DFT results

RPBE//r²SCAN+rVV10 predicts that the reaction W* + 6 CO(g) → W(CO)6(g) at the added W atom (originally bonded to 4 W) on W(110) with an adatom (1.77 nm² cell) (remark: not checked against measurements) has an overall reaction energy per atom removed of -5.34 eV.